First-principles data

r2SCAN+rVV10 predicts that the reaction Si-H* + BCl3 → Si-Cl* + BHCl2 (ligand's swap with surface hydrogen) on hydrogen-passivated Si(100)-2×1 surface with one H bonded to each dimer Si atom (1.18 nm² cell) has a d(Si–Cl) of the new bond in the product of 2.08 Å.